We ran r2SCAN on a copper-on-iridium substitution (CuIr) in rhombohedral RuIrNi2Al4 (R-3m, #166) (1/4 substitution) and found that its cell length a is 4.140 Å, its length of lattice vector c is 20.33 Å, its doped-site bond distance d_avg, averaged over the 8 nearest neighbours is 2.524 Å and its ΔV_atom/V_atom is -0.442 %.
We ran HISS on the (110) facet of tetragonal Nb2Rh3Zn (P4/mmm, #123) (thickness t = 4.1 Å) (remark: doubtful: it includes the strain energy of another functional's geometry) and found that its surface formation energy is 2.17 J m-2.
We ran r2SCAN on K3RbLi4Te4 (I4mm) (remark: doubtful) and found that its harmonic average of the effective mass of holes over crystal directions is 0.718 m_0.
When a scandium-on-titanium substitution (ScTi) (next to 12 Nb and 2 Ti) in orthorhombic Ti3Nb13 (Amm2, #38) (1/6 substitution) is calculated with r2SCAN+SOC (remark: doubtful: it includes the strain energy of another functional's geometry), the substitution energy E_sub is 0.37 eV.
When an iodine-on-tellurium substitution (ITe) (site 3 of 7) in monoclinic HgZn7SeTe7 (Pm, #6) (1/14 substitution) is calculated with LDA (remark: doubtful: it includes the strain energy of another functional's geometry), the substitution energy E_sub is 0.59 eV.
We ran HSE06 on a neutral As vacancy (7-fold site) in Ba2Cd2As3 (C2/m) (42-atom cell) and found that its calculated largest energy gap near the Fermi level is 0.482 eV and its maximum spin magnetic moment on a single atom is 0.044 μ_B.
When the (100) facet of orthorhombic HfMoN2 (Pnma, #62) (thickness t = 8.1 Å) is calculated with r2SCAN, the mean distance to the closest neighbouring atom is 2.067 Å, the slab thickness between the outermost nuclei is 7.025 Å and the shortest interatomic contact is 1.829 Å.
When substitutional silicon (SiRh) in Rh (metallic rhodium) (1/27 substitution) is calculated with HSE06, the average DOS within approximately ±0.4 eV of the Fermi level is 0.864 states/eV per atom.
We ran PET-MAD-S 1.6 (machine-learned potential) on triclinic InAlSe2 (P-1, #2) and found that its Voigt–Reuss–Hill shear modulus is 10.03 GPa, its E_Hill is 25.37 GPa, its ν_VRH is 0.264, its polycrystalline longitudinal sound velocity is 2.654 km/s, its polycrystalline transverse sound velocity is 1.502 km/s and its θD from elastic constants is 163.8 K.
We ran LDA on the (100) facet of orthorhombic MgHg2Se3 (Imm2, #44) (thickness t = 4.3 Å) and found that its valence band maximum below the vacuum level is 5.79 eV.
We ran HSE06 on a tantalum-on-niobium substitution (TaNb) in orthorhombic Ti2NbRuAl4 (Pmmm, #47) (1/4 substitution) (remark: doubtful: it includes the strain energy of another functional's geometry) and found that its substitution energy E_sub is 0.25 eV.
When the (100) facet of orthorhombic PdAl3 (Pnma, #62) (thickness t = 13.4 Å) is calculated with BEEF-vdW (remark: doubtful: it includes the strain energy of another functional's geometry), the surface formation energy is 1.50 J m-2.